Relaxed structures from a DFT study of the reaction N2H4* → 2 NH2* on Ru(10-15) precovered with 8.9 NH per nm²

They can include metastable forms and reference structures, such as a clean host or a free molecule. Learned potentials proposed many of the starting structures, and made any amorphous part.

A slab (H12N12Ru80), relaxed in rev-vdW-DF2 with the first 40 atoms held:
104
Lattice="12.5651 0 0 -1.1695 10.7792 0 0 0 22.5" pbc="T T F"
Ru 6.883 0.747 6
Ru 6.591 3.442 6
Ru 6.299 6.136 6
Ru 6.006 8.831 6
Ru 0.308 0.034 6.134
Ru 0.016 2.728 6.134
Ru -0.276 5.423 6.134
Ru -0.569 8.118 6.134
Ru 4.544 1.856 6.804
Ru 4.252 4.551 6.804
Ru 3.96 7.246 6.804
Ru 3.667 9.941 6.804
Ru 10.535 1.143 6.937
Ru 10.242 3.838 6.937
Ru 9.95 6.533 6.937
Ru 9.657 9.227 6.937
Ru 2.498 0.271 7.607
Ru 2.205 2.966 7.607
Ru 1.913 5.661 7.607
Ru 1.621 8.355 7.607
Ru 8.196 2.252 7.741
Ru 7.903 4.947 7.741
Ru 7.611 7.642 7.741
Ru 7.318 10.337 7.741
Ru 0.159 1.381 8.411
Ru -0.134 4.075 8.411
Ru -0.426 6.77 8.411
Ru -0.718 9.465 8.411
Ru 6.149 0.667 8.544
Ru 5.857 3.362 8.544
Ru 5.564 6.057 8.544
Ru 5.272 8.752 8.544
Ru 10.385 2.49 9.214
Ru 10.092 5.185 9.214
Ru 9.8 7.88 9.214
Ru 9.508 10.574 9.214
Ru 3.81 1.777 9.348
Ru 3.518 4.471 9.348
Ru 3.225 7.166 9.348
Ru 2.933 9.861 9.348
Ru 8.321 0.903 9.999
Ru 8.047 3.595 10.021
Ru 7.759 6.294 10.025
Ru 7.461 8.993 10.021
Ru 1.798 0.19 10.122
Ru 1.505 2.897 10.123
Ru 1.211 5.578 10.107
Ru 0.917 8.287 10.107
Ru 5.996 2.019 10.797
Ru 5.714 4.709 10.802
Ru 5.418 7.405 10.804
Ru 5.127 10.095 10.796
Ru 11.981 1.3 10.886
Ru 11.661 3.991 10.908
Ru 11.372 6.687 10.901
Ru 11.077 9.381 10.907
Ru 3.858 0.421 11.705
Ru 9.695 2.432 11.742
Ru 3.569 3.116 11.709
Ru 9.377 5.101 11.699
Ru 3.286 5.806 11.676
Ru 9.085 7.807 11.697
Ru 2.991 8.502 11.684
Ru 8.822 10.483 11.741
Ru 1.515 1.528 12.349
Ru 1.193 4.257 12.34
Ru 0.942 6.918 12.279
Ru 0.616 9.574 12.34
Ru 7.645 0.829 12.549
Ru 7.403 3.537 12.568
Ru 7.125 6.227 12.567
Ru 6.822 8.911 12.567
Ru 11.515 5.431 13.147
Ru 11.242 7.945 13.145
N 10.331 1.121 13.255
Ru 11.873 2.627 13.284
Ru 10.991 10.759 13.284
Ru 5.296 1.941 13.439
Ru 5.021 4.64 13.448
Ru 4.418 10.017 13.433
Ru 4.735 7.327 13.46
N 4.056 0.439 13.717
N 3.77 3.145 13.723
N 3.474 5.836 13.695
N 3.18 8.509 13.705
N 7.204 2.149 13.98
N 6.939 4.847 13.982
N 6.655 7.535 13.984
N 6.327 10.223 13.976
H 9.778 1.06 14.118
N 0.204 4.225 14.123
N -0.355 9.391 14.123
N 0.643 1.433 14.223
H 2.68 5.746 14.344
H 3.255 0.356 14.357
H 2.97 3.06 14.363
H 2.389 8.423 14.358
H 7.56 2.186 14.942
H 7.326 4.895 14.931
H 7.044 7.575 14.932
H 6.677 10.262 14.94
H 0.532 4.242 15.096
H -0.03 9.447 15.096
H 0.967 1.469 15.199
